DFT results

Q: What does SCAN+rVV10 give for Co-site Fe (site 2 of 2) in Co2Pt4AuCu (space group P4mm, No. 99) (25% Fe-doped)?
A: The electronic DOS in a window of about ±0.4 eV centered on the Fermi energy is 0.660 states/eV per atom, the degree of spin polarisation around E_F is -30.92 %, the net spin magnetisation per cell is 11.67 μ_B and the largest atomic spin magnetic moment is 3.375 μ_B.

Task: estimate the SCAN result for Al-site Cd in InAl2 (space group P-3m1, No. 164) (1 out of 18).
Answer: electronic DOS in a window of about ±0.4 eV centered on the Fermi energy 0.393 states/eV per atom